Simulation summary

According to r²SCAN with a full core hole, an O atom (neighbours Zn at 1.97 Å (which has 4 O), In at 2.23 Å (6 O), In at 2.26 Å (6 O), In at 2.27 Å (6 O)) in amorphous InGaZnO4 generated with a cooling rate of 3 K/ps (defect-free, melt-quenched sample 4, broadened by 1 eV, energy scale aligned to the experimental peak of ZnO) (remark: not checked against measurements; a learned potential made the glass) has a σ_peak (O K-edge absorption, 1st of 3 peaks) of 1.25 Mb, a cross section at the 2nd of 3 maxima in the O K-edge NEXAFS of 0.75 Mb and a σ_abs at the 3rd of 3 O K-edge peaks of 0.66 Mb.